Computed values

Pb2TmSbO6 [R-3] / r²SCAN / mass per unit volume 9.46 g/cc / energy above the convex hull of competing phases 24 meV atom⁻¹
Nb2B2C [P63/mmc] / r²SCAN+rVV10 / mass per unit volume 7.19 g/cc / energy of cohesion 7.47 eV atom⁻¹ / DOS(E$_F$) 0.23 per eV per atom
CHF [#38] / r²SCAN+D4 / mass per unit volume 2.16 g/cc
Na3AsS4 [I-42m] / r²SCAN / mass per unit volume 2.10 g/cc / energy of cohesion 3.10 eV atom⁻¹
PaTe [#166] / r²SCAN / mass per unit volume 9.90 g/cc / energy of cohesion 5.11 eV atom⁻¹ / DOS(E$_F$) 0.993 per eV per atom
Tl$_3$InCl$_4$ [#25] / r²SCAN+rVV10 / mass per unit volume 6.18 g/cc / energy above the convex hull of competing phases 25 meV atom⁻¹ / energy of cohesion 3.02 eV atom⁻¹
NaBi(TeO$_3$)$_2$ [#146] / r²SCAN / mass per unit volume 5.28 g/cc / energy of cohesion 3.74 eV atom⁻¹
KPbLaSe$_3$ [#63] / r²SCAN / mass per unit volume 5.57 g/cc / energy above the convex hull of competing phases 51 meV atom⁻¹ / energy of cohesion 4.11 eV atom⁻¹
ThSi2-type BaGe$_2$ / PBE / mass per unit volume 5.45 g/cc / energy above the convex hull of competing phases 26 meV atom⁻¹ / energy of cohesion 3.64 eV atom⁻¹ / DOS(E$_F$) 0.40 per eV per atom [experiment: density = 5.6 g/cm³ (alpha-ThSi2 type, high-pressure phase, measured density)]
BeB2Se4 [I-4] / r²SCAN / mass per unit volume 4.82 g/cc / energy above the convex hull of competing phases 55 meV atom⁻¹ / energy of cohesion 4.12 eV atom⁻¹
NaAg$_2$ [#227] / r²SCAN / mass per unit volume 6.39 g/cc / energy above the convex hull of competing phases -43 meV atom⁻¹ / energy of cohesion 2.35 eV atom⁻¹ / DOS(E$_F$) 0.27 per eV per atom
SrZn$_2$As$_2$ [#164] / r²SCAN / mass per unit volume 5.47 g/cc / energy above the convex hull of competing phases -91 meV atom⁻¹ / energy of cohesion 2.91 eV atom⁻¹
V$_2$H [#21] / r²SCAN / mass per unit volume 5.88 g/cc / energy above the convex hull of competing phases -2 meV atom⁻¹ / energy of cohesion 4.08 eV atom⁻¹ / DOS(E$_F$) 0.67 per eV per atom
LuOs$_3$B$_2$ [#191] / r²SCAN / mass per unit volume 16.18 g/cc / energy above the convex hull of competing phases 83 meV atom⁻¹ / energy of cohesion 7.16 eV atom⁻¹ / DOS(E$_F$) 0.44 per eV per atom
Cs$_3$BeI$_4$Br [#140] / r²SCAN / mass per unit volume 4.10 g/cc / energy above the convex hull of competing phases 29 meV atom⁻¹ / energy of cohesion 2.86 eV atom⁻¹
Na$_3$NdBi$_4$ [#123] / r²SCAN+rVV10 / mass per unit volume 7.57 g/cc / DOS(E$_F$) 0.313 per eV per atom